First-principles data

Compound	Symmetry	System	Functional	Remark	Result
reaction Ru(CH2CHCHCH2)(PhEt)* + O* → Ru(cyclo[C(CHCH3)CHCHCHCHCH])(CH2CHCHCH2)* + OH* on Ru(10-11)	-	PhEt: ethylbenzene	harmonic transition-state theory on r2SCAN+rVV10//rev-vdW-DF2	the same calculation in rev-vdW-DF2 missed its lab check on barriers; a bond is so stretched that an adsorbate may be little more than its pieces; the barrier may be far too high, as the path may not begin at the reactant's lowest pose	log10 of the backward rate constant in s⁻¹ (300 °C, per site at unit coverages) -0.7
α-cristobalite SiO₂(101) terminated by 4.9 non-geminal single silanol groups per nm²	-	reaction O-Zr(C5H5)(NMe2)2* + O3 → O-Zr(NMe2)2(C5H5O3)* (oxidant's insertion; following O-H* + ZrCp(NMe2)3 → O-Zr(C5H5)(NMe2)2* + HNMe2; the grafted Zr is bonded to one O of the surface), in-plane supercell area 1.63 nm²	transition-state theory on r2SCAN+rVV10	not checked against measurements; an electron probably moves on adsorption; one determinant describes ozone poorly; the surface has already gained unpaired spins	log10 of the rate constant of crossing the barrier in s⁻¹ (from the adsorbed state, 100 °C) 2.1; log10 of the rate constant of crossing the barrier in s⁻¹ (from the adsorbed state, 200 °C) 4.1; log10 of the rate constant of crossing the barrier in s⁻¹ (from the adsorbed state, 300 °C) 5.4; log10 of the rate constant of crossing the barrier in s⁻¹ (from the adsorbed state, 400 °C) 6.3
the reaction Al(C2H5)(Cp)* → Al(Cp)* + C2H5* on Al/Ni-terminated NiAl(110)	-	-	harmonic transition-state theory on rev-vdW-DF2	this method missed its lab check on barriers	log10 of the forward rate constant in s⁻¹ (200 °C) 8.5; log10 of the forward rate constant in s⁻¹ (300 °C) 9.1; log10 of the forward rate constant in s⁻¹ (400 °C) 9.5; log10 of the backward rate constant in s⁻¹ (300 °C, per site at unit coverages) 8.9
boron nitride	F4̄3m	shear displacement of 1/2[11̄0] across the (111) slip plane, shuffle-set slip, 10×10²⁰ conduction electrons per cubic centimeter	HSE06 on r2SCAN geometries	not checked against measurements	unstable stacking fault energy (also relaxed sideways) 6677 mJ/m²
the second transition state in the aqueous cleavage of the Ge-Si bond of Ge(SiH3)2F-SiH3 (a cluster model of SiGe) by OH⁻	-	3 further explicit waters, etchant at 1 mol/L, associative path; at this point: Ge-Si breaks	B3LYP-D4/C-PCM	-	Ge-Si distance (bond to the leaving group) 3.129 Å; magnitude of the imaginary frequency 137 cm-1
an isolated pair of neutral Pd and Cs atoms	-	lowest electronic state found, head-on collision, by centre-of-mass energy	scalar-relativistic CCSD(T)	not checked against measurements	distance of closest approach (at 1 eV) 2.003 Å; distance of closest approach (at 3 eV) 1.893 Å; distance of closest approach (at 10 eV) 1.705 Å; distance of closest approach (at 30 eV) 1.487 Å; distance of closest approach (at 100 eV) 1.225 Å; distance of closest approach (at 300 eV) 0.988 Å
low-k organosilicate glass (SiCOH) with a 1:1 CH3:Si ratio (Si₂₂C₂₂O₃₃H₆₆ supercell)	-	reaction Si-O + HCl → Si-Cl + H-O of one molecule with one Si-O bond, single typical site: bond length 1.61 Å, Si under attack with 3 O and 1 C neighbors, departing O with 2 Si neighbors and a bond angle of 149°	transition-state theory on r2SCAN+rVV10	not checked against measurements; the glass is a bond-switching model; rough, as the saddle's unstable mode wasn't resolved; no tunnelling or back reaction	log10 of the prefactor in s⁻¹ (including the zero-point term, 900 °C) 11.4
indium zinc oxide (amorphous, 5 In per 1 Zn)	-	In atom (bonded to 4 O and 1 H; to 5 O without the defect; 1.99 Å from the defect) at an O vacancy holding one H (charge -1; as H on metal; the missing O was bonded to 3 In; nearest metals In at 1.9 Å, In at 2.0 Å, In at 2.4 Å, In at 2.7 Å and Zn at 4.0 Å)	HSE06 on r2SCAN geometries	such values missed their lab check, which had only other elements; a learned potential made the glass; the structure isn't a minimum in HSE06; it may ionize in a larger cell; metals trap two of the electrons, and in HSE06 such forms are almost never as stable as charge +1	quadrupole coupling C_Q of ¹¹⁵In 200 MHz